Computed values

CuBS₂ (space group I-42d), carriers: electrons / a thermal average over PBEsol's bands (fitted to HSE06's, with spin-orbit coupling) / HSE06 conductivity effective mass of electrons: 0.426 m_e
SbSeI (space group P3m1), carriers: electrons / a thermal average over PBEsol's bands (fitted to HSE06's, with spin-orbit coupling) / HSE06 conductivity effective mass of electrons: 0.509 m_e
RbTlO2 (space group R-3m), carriers: electrons / a thermal average over PBEsol's bands (fitted to HSE06's) / HSE06 conductivity effective mass of electrons: 0.315 m_e
chalcopyrite CuGaS₂, carriers: electrons / a thermal average over PBEsol's bands (fitted to HSE06's) / HSE06 conductivity effective mass of electrons: 0.210 m_e